low-density non-crystalline InGaZnO₄ (mass density 5.53 g/cm³), O atom (bonded to 1 In, 2 Ga and 1 Zn at 1.90 to 2.31 Å), no defects, quench #2 by HSE06 on r2SCAN geometries (remark: such values missed their lab check; a learned potential made the glass) => nuclear quadrupole coupling constant C_Q of ¹⁷O 2.81 MHz
SiH3(NMe2) adsorbed on α-cristobalite SiO2(101) with 4.9 single silanols per nm², molecularly adsorbed at 0.61 per nm² by CCSD(T)-corrected RPA+rSE//r2SCAN+rVV10 (remark: not checked against measurements) => energy of adsorption, negative when adsorption is favorable -0.64 eV